Cu4InGa3O8 (P-3m1) / SevenNet-l3i5 (machine-learned potential) / min. optical phonon freq. at Γ (imag. as negative) 29.55 cm^-1
cubic bismuth fluoride / PET-OMAD-S (machine-learned potential) / min. optical phonon freq. at Γ (imag. as negative) -139.4 cm^-1
AuScHg2 (Fm-3m) / PET-MAD-S 1.6 (machine-learned potential) / min. optical phonon freq. at Γ (imag. as negative) 79.62 cm^-1
GaAlAsSb (R3m) / DFT (PBE) / min. optical phonon freq. at Γ (imag. as negative) 55.78 cm^-1
Sr2HfZrO6 (Amm2) / DFT (PBEsol) / min. optical phonon freq. at Γ (imag. as negative) 12.74 cm^-1
LaRe2SiC (Cmcm) / PET-OMat-S (machine-learned potential) / min. optical phonon freq. at Γ (imag. as negative) 43.92 cm^-1
fluorite-type barium chloride, -0.75% uniaxial strain along [001] / DFT (PBE) / min. optical phonon freq. at Γ (imag. as negative) 116.0 cm^-1 / relative permittivity ε_r (electronic contribution, averaged over directions) 2.897 / zero-frequency electronic refractive index (directional average) 1.702 / optical birefringence (extraordinary minus ordinary) -0.003 [lab value: unstrained BaCl2 (α, Pnma): refractive index 1.736]
Ti2SiGe (P-6m2), -2.4% biaxial strain in the (0001) plane, other dimensions held / DFT (PBEsol) / min. optical phonon freq. at Γ (imag. as negative) 189.6 cm^-1
anatase TiO2 (I41/amd) / PET-MAD-S 1.6 (machine-learned potential) / min. optical phonon freq. at Γ (imag. as negative) 118.3 cm^-1
4H-silicon carbide / Tersoff (force field) / min. optical phonon freq. at Γ (imag. as negative) 235.6 cm^-1
ScAlO3 (scandium aluminate) (I4/mcm) / SevenNet-l3i5 (machine-learned potential) / min. optical phonon freq. at Γ (imag. as negative) -293.7 cm^-1
Mn6AlSn (P-6m2) / PET-OMat-S (machine-learned potential) (remark: not the ground state) / min. optical phonon freq. at Γ (imag. as negative) 111.9 cm^-1